With HSE, we obtain for Ag3CuIn(100) surface (Pnma, #62) (slab thickness = 3.5 Å) a N(E) within ~0.2 eV of E_F of 0.294 states/eV per atom. With HSE, we obtain for Rh3In(100) surface (I4/mmm, #139) (slab thickness = 5.9 Å) a N(E) within ~0.2 eV of E_F of 0.746 states/eV per atom.